Calculated properties

crystal; case; method; remark; elastic tensor component C44 [GPa]; elastic tensor component C55 [GPa]; elastic tensor component C66 [GPa]
polar orthorhombic (Pca21) Hf0.5Zr0.5O2 with Al on 6.25% of the cation sites and Cl on 3.12% of the anion sites; stress-free, one quasi-random Hf15Zr15Al2O62Cl2 cell, single domain, axis 1 the long one and 3 along the polarization as counted from fluorite; r²SCAN; not checked against measurements; 84; 55; 101
polar o-HfO2 co-doped with cation-site Al (3.12%) and anion-site H (1.56%); at zero stress, single quasirandom Hf31AlO63H supercell without domain walls, tensor axes: 1 long axis, 3 along P (P = 0 in fluorite); r2SCAN+rVV10; not checked against measurements; 98; 94; 137
polar orthorhombic (Pca21) Hf0.75Zr0.25O2 with Ba on 6.25% of the cation sites and compensating vacancies on 3.12% of the O sites; stress-free, one quasi-random Hf23Zr7Ba2O62 cell, single domain, axis 1 the long one and 3 along the polarization as counted from fluorite; HSE06; not checked against measurements; 89; 72; 100
Pca2₁ ZrO2 with Mg on 6.25% and Ta on 12.5% of the cation sites; at zero stress, single quasirandom Zr26Ta4Mg2O64 supercell without domain walls, tensor axes: 1 long axis, 3 along P (P = 0 in fluorite); r²SCAN; not checked against measurements; 80; 73; 111
Pca2₁ ZrO2 with Al on 3.12% and V on 3.12% of the cation sites; at zero stress, single quasirandom Zr30AlVO64 supercell without domain walls, tensor axes: 1 long axis, 3 along P (P = 0 in fluorite); HSE06; not checked against measurements; 76; 57; 96
Pca2₁ HfO2 with Mg on 3.12% and Nb on 6.25% of the cation sites; at zero stress, single quasirandom Hf29Nb2MgO64 supercell without domain walls, tensor axes: 1 long axis, 3 along P (P = 0 in fluorite); r2SCAN+rVV10; not checked against measurements; 95; 95; 136
polar orthorhombic (Pca21) ZrO2 with Y on 3.12% of the cation sites, Gd on 3.12% of the cation sites and compensating vacancies on 1.56% of the O sites; stress-free, one quasi-random Zr30YGdO63 cell, single domain, axis 1 the long one and 3 along the polarization as counted from fluorite; PBEsol; not checked against measurements; 76; 73; 106
polar orthorhombic (Pca21) HfO2 with Ca on 6.25% of the cation sites and Ta on 12.5% of the cation sites; stress-free, one quasi-random Hf26Ta4Ca2O64 cell, single domain, axis 1 the long one and 3 along the polarization as counted from fluorite; LDA; not checked against measurements; 89; 91; 131
Eu-substituted polar orthorhombic HfO2 with Eu on 18.8% of cation sites and 4.69% of the O sites vacant to compensate it; at zero stress, single quasirandom Hf26Eu6O61 supercell without domain walls, tensor axes: 1 long axis, 3 along P (P = 0 in fluorite); LDA; "not checked against measurements; the polar phase is strongly distorted; a more distorted form of the stress-free polar phase is lower"; 71; 65; 69
polar orthorhombic (Pca21) ZrO2 with Si on 3.12% of the cation sites and Ti on 3.12% of the cation sites; stress-free, one quasi-random Zr30SiTiO64 cell, single domain, axis 1 the long one and 3 along the polarization as counted from fluorite; HSE06; "not checked against measurements; the polar phase is strongly distorted"; 72; 36; 69
Pca2₁ ZrO2 with La on 3.12% and V on 3.12% of the cation sites; at zero stress, single quasirandom Zr30LaVO64 supercell without domain walls, tensor axes: 1 long axis, 3 along P (P = 0 in fluorite); r2SCAN+rVV10; not checked against measurements; 79; 71; 106
Mg-substituted polar orthorhombic HfO2 with Mg on 6.25% of cation sites and 3.12% of the O sites vacant to compensate it; Hf30Mg2O62 SQS (one configuration), (001) film, in-plane strain -2% biaxial, single domain, long axis labelled 1, polarization axis labelled 3 with its sense taken from the fluorite parent; PBEsol; not checked against measurements; 69; 83; 114
Sc-substituted polar orthorhombic ZrO2 with Sc on 12.5% of cation sites and 3.12% of the O sites vacant to compensate it; Zr28Sc4O62 SQS (one configuration), (111) film, in-plane strain 0% biaxial, single domain, long axis labelled 1, polarization axis labelled 3 with its sense taken from the fluorite parent; LDA; "not checked against measurements; the polar phase is strongly distorted"; 60; 51; 83
Mg-substituted polar orthorhombic Hf0.25Zr0.75O2 with Mg on 3.12% of cation sites and 1.56% of the O sites vacant to compensate it; at zero stress, single quasirandom Zr24Hf7MgO63 supercell without domain walls, tensor axes: 1 long axis, 3 along P (P = 0 in fluorite); r²SCAN; not checked against measurements; 82; 76; 114
Pca2₁ HfO2 with Sr on 3.12% and Mo on 3.12% of the cation sites; at zero stress, single quasirandom Hf30SrMoO64 supercell without domain walls, tensor axes: 1 long axis, 3 along P (P = 0 in fluorite); r2SCAN+rVV10; not checked against measurements; 92; 90; 131
polar orthorhombic (Pca21) HfO2 with Mg on 6.25% of the cation sites and W on 6.25% of the cation sites; stress-free, one quasi-random Hf28Mg2W2O64 cell, single domain, axis 1 the long one and 3 along the polarization as counted from fluorite; r2SCAN+rVV10; not checked against measurements; 91; 88; 126
Y-substituted polar orthorhombic Hf0.75Zr0.25O2 with Y on 12.5% of cation sites and 3.12% of the O sites vacant to compensate it; at zero stress, single quasirandom Hf21Zr7Y4O62 supercell without domain walls, tensor axes: 1 long axis, 3 along P (P = 0 in fluorite); PBEsol; not checked against measurements; 72; 58; 97
Pr-substituted polar orthorhombic Hf0.5Zr0.5O2 with Pr on 18.8% of cation sites and 4.69% of the O sites vacant to compensate it; at zero stress, single quasirandom Hf13Zr13Pr6O61 supercell without domain walls, tensor axes: 1 long axis, 3 along P (P = 0 in fluorite); r²SCAN; "not checked against measurements; the polar phase is strongly distorted"; 70; 59; 78